Calculated properties

Formula	Symmetry	System	expt.	Theory	Remark	Result
anatase-type TaNO	-	under biaxial strain of -4.5% in the (001) plane	unstrained TaNO (P21/c): band gap = 2.5 eV	LC-ωPBE	-	computed band gap 8.35 eV
VPd2	Immm	-0.8% uniaxial strain along [001]	-	HSE06	-	computed band gap 0.00 eV
SnCdSeTe	#99	-	-	SevenNet-l3i5 (machine-learned potential)	without LO-TO splitting	top optical phonon 127 cm⁻¹
Mg5SSeTe3	#160	uniaxial [0001] strain of +0.8%	-	evGW0@r2SCAN	-	computed smallest direct gap 3.186 eV